Calculated properties

Compound	Space group	Functional	Result
MoNi3Pt3	P63/m, hexagonal	r²SCAN	mean Bader charge (Mo) 1.02 e; mean Bader charge (Ni) 0.06 e; mean Bader charge (Pt) -0.40 e
ErCuAs2	P4/nmm, tetragonal	r²SCAN	mean Bader charge (Er) 1.69 e; mean Bader charge (Cu) 0.11 e; mean Bader charge (As) -0.90 e
ErAgPb	P-62m, hexagonal	r²SCAN	mean Bader charge (Er) 1.55 e; mean Bader charge (Ag) -0.45 e; mean Bader charge (Pb) -1.10 e
NaBaScBr6	P-31c, trigonal	r²SCAN+rVV10	mean Bader charge (Na) 0.87 e; mean Bader charge (Ba) 1.60 e; mean Bader charge (Sc) 1.95 e; mean Bader charge (Br) -0.74 e
Hf3FeGa3Ge2	P-62m	r²SCAN	mean Bader charge (Hf) 1.45 e; mean Bader charge (Fe) -0.79 e; mean Bader charge (Ga) -0.17 e; mean Bader charge (Ge) -1.53 e
YSc2Sb	Cmcm	r²SCAN+rVV10	mean Bader charge (Y) 1.48 e; mean Bader charge (Sb) -2.27 e
InBi4	C2/m, monoclinic	r²SCAN+rVV10	mean Bader charge (In) 0.21 e; mean Bader charge (Bi) -0.05 e
AgBiOF2	Cmcm, orthorhombic	r²SCAN	mean Bader charge (Ag) 0.68 e; mean Bader charge (Bi) 2.09 e; mean Bader charge (O) -1.17 e; mean Bader charge (F) -0.80 e
MnPo2O6	P21/c, monoclinic	r²SCAN+U	mean Bader charge (Mn) 1.99 e; mean Bader charge (Po) 2.43 e; mean Bader charge (O) -1.14 e
Np3Se4	I-43d, cubic	r²SCAN	mean Bader charge (Np) 1.66 e; mean Bader charge (Se) -1.24 e
Sr2Ir3PdGa4	P-4m2, tetragonal	r²SCAN	mean Bader charge (Sr) 1.42 e; mean Bader charge (Ir) -1.32 e; mean Bader charge (Pd) -0.59 e; mean Bader charge (Ga) 0.43 e
WMoSe3S	P3m1, trigonal	r²SCAN+rVV10	mean Bader charge (W) 1.16 e; mean Bader charge (Mo) 1.20 e; mean Bader charge (Se) -0.56 e; mean Bader charge (S) -0.68 e
Cu2TiSb	P4/mmm, tetragonal	r²SCAN	mean Bader charge (Cu) -0.33 e; mean Bader charge (Ti) 1.27 e; mean Bader charge (Sb) -0.61 e
Y3Ga2	I4/mcm	r²SCAN	mean Bader charge (Y) 1.45 e; mean Bader charge (Ga) -2.18 e
LaCeN2I	P21/m, monoclinic	r²SCAN+rVV10	mean Bader charge (La) 1.86 e; mean Bader charge (Ce) 1.97 e; mean Bader charge (N) -1.54 e; mean Bader charge (I) -0.75 e
NiPdAs6	C2/m, monoclinic	r²SCAN	mean Bader charge (Ni) 0.14 e; mean Bader charge (Pd) -0.12 e; mean Bader charge (As) 0.00 e
Ca2AuZn3	Fmmm, orthorhombic	r²SCAN	mean Bader charge (Ca) 1.40 e; mean Bader charge (Au) -1.37 e; mean Bader charge (Zn) -0.48 e
Ba3PaF10	Cmcm, orthorhombic	r²SCAN	mean Bader charge (Ba) 1.74 e; mean Bader charge (Pa) 2.92 e; mean Bader charge (F) -0.82 e
C2H14N2O6P2	P21/c, monoclinic	r²SCAN+rVV10	mean Bader charge (C) 0.31 e; mean Bader charge (H) 0.25 e; mean Bader charge (P) 3.66 e; mean Bader charge (O) -1.52 e; mean Bader charge (N) -1.19 e
La2Cu3SnGe4	P-4m2, tetragonal	r²SCAN	mean Bader charge (La) 1.53 e; mean Bader charge (Cu) -0.23 e; mean Bader charge (Sn) 0.06 e; mean Bader charge (Ge) -0.61 e
AgSbF4	I41md, tetragonal	r²SCAN	mean Bader charge (Ag) 0.71 e; mean Bader charge (Sb) 2.32 e; mean Bader charge (F) -0.76 e
FePd5Cu4	P4/mmm	r²SCAN	mean Bader charge (Fe) 0.78 e; mean Bader charge (Pd) -0.34 e; mean Bader charge (Cu) 0.23 e
Y2Ni4Sn3	Cmce, orthorhombic	r²SCAN	mean Bader charge (Y) 1.62 e; mean Bader charge (Ni) -0.66 e; mean Bader charge (Sn) -0.20 e
Na2CrTi2Se6	P-1, triclinic	r²SCAN	mean Bader charge (Na) 0.86 e; mean Bader charge (Cr) 1.27 e; mean Bader charge (Ti) 1.70 e; mean Bader charge (Se) -1.06 e